Computed values

Q: What does PET-OMAD-S (machine-learned potential) give for a neutral Ga-on-Sb antisite (site 1 of 2) in Ga2PSb (R3m) (32-atom cell, from the pure elements)?
A: The energy of formation is 0.86 eV.

Q: What does DFT-PBEsol give for the Si(i)× defect in silicon (R-3m) (under +1% of biaxial strain in the (111) plane, 32-atom cell)?
A: The largest host-atom relaxation distance is 0.166 angstrom.

Q: What does DFT-r2SCAN give for a neutral N vacancy (next to 4 Ge) in Ge5SiN8 (R-3m) (28-atom cell)?
A: The average outward relaxation of the first-neighbor shell around the defect is -0.019 angstrom and the largest host-atom relaxation distance is 0.127 angstrom.

Q: What does SevenNet-l3i5 (machine-learned potential) give for aluminum indium gallium antimonide (AlIn2Ga2Sb5) (P1)?
A: The volume is 32.4 Å3/atom.

Task: estimate the DFT-PBEsol result for the (110) surface of Ru2FeSn (Fm-3m) (6.5 Å film).
Answer: D(E) averaged from about 0.2 eV below to about 0.2 eV above EF 1.076 states/eV per atom, spin polarisation in the vicinity of the Fermi level 10.35 % and largest single-site spin moment (m_max) 2.961 μB

Task: estimate the WC result for the (001) surface of MoFe2B4 (Immm) (12.5 Å film) (remark: doubtful: it includes the strain energy of another functional's geometry).
Answer: surface energy 2.78 J m⁻²

Q: What does DFT-PBE give for GdCuAs2 (P4/nmm)?
A: The enthalpy of formation is -0.84 eV/atom.

Q: What does DFT-HSE06 give for the N(i)× defect in SnGe3Si2N8 (Pm) (28-atom cell)?
A: The theoretical largest gap near EF is 2.515 eV, the theoretical gap between the highest occupied and lowest unoccupied levels is 2.515 eV, the net spin magnetic moment per cell is 1 μB and the largest single-site spin moment (m_max) is 0.401 μB.